DFT results

Co(CH2CHCH)(CO)3* dissociation into Co(CO)3* and CH2CHCH* on Co(0001)
functional: RPBE//rev-vdW-DF2
remark: this method puts whole depositions too far uphill; a ligand is bound by another atom than usual
reaction energy relative to isolated adsorbed species, without coadsorbate interactions: -0.16 eV